DFT results

Within r²SCAN, K3SbO3 (P213) is found to have a max. longitudinal piezo coefficient e of 0.08 C/m2, a maximum d_33 over all directions of 3.3 pC/N, a maximum shear piezoelectric coefficient d of 5.7 pC/N, a hydrostatic piezoelectric strain coefficient (magnitude) of 0.0 pC/N, a maximum longitudinal piezoelectric voltage coefficient of 52.7 mV m/N and a largest electromechanical coupling k_t² of 0.3 %. Within r²SCAN, MgCd2S3 (Imm2) is found to have a max. longitudinal piezo coefficient e of 0.35 C/m2, a maximum d_33 over all directions of 6.5 pC/N, a maximum shear piezoelectric coefficient d of 11.3 pC/N, a hydrostatic piezoelectric strain coefficient (magnitude) of 0.0 pC/N, a maximum longitudinal piezoelectric voltage coefficient of 87.7 mV m/N and a largest electromechanical coupling k_t² of 1.8 %. lanthanum(III) molybdate (La2Mo3O12) (P-421m) was studied in r²SCAN, where its max. longitudinal piezo coefficient e equals 0.10 C/m2, its maximum d_33 over all directions equals 2.6 pC/N, its maximum shear piezoelectric coefficient d equals 6.7 pC/N, its hydrostatic piezoelectric strain coefficient (magnitude) equals 0.0 pC/N, its maximum longitudinal piezoelectric voltage coefficient equals 32.4 mV m/N and its largest electromechanical coupling k_t² equals 0.1 %. Within r²SCAN, LiSi2N3 (Cmc21) is found to have a max. longitudinal piezo coefficient e of 0.83 C/m2, a maximum d_33 over all directions of 2.5 pC/N, a maximum shear piezoelectric coefficient d of 3.7 pC/N, a hydrostatic piezoelectric strain coefficient (magnitude) of 0.1 pC/N, a maximum longitudinal piezoelectric voltage coefficient of 28.7 mV m/N and a largest electromechanical coupling k_t² of 2.0 %.